First-principles data

At the DFT (LDA) level, monoclinic InGa3O6 (Cm, #8) (-3% biaxial (010) strain at constant perpendicular cell length) (remark: doubtful) shows a hole mass (harmonic mean over directions) of 1.340 m_e.
According to DFT-PBE, rhombohedral SnPb4STe4 (R3m, #160) has a theoretical smallest direct gap of 0.533 eV.
According to PW91, HfZrCN (P2/m) (P2/m order with 67% unlike pairs) has a volume of 12.5 Å³/atom.
According to DFT-PBE, orthorhombic SnGe2C3 (Imm2, #44) (lattice parameters set to SnSi2C3 values) has a theoretical band gap of 1.27 eV.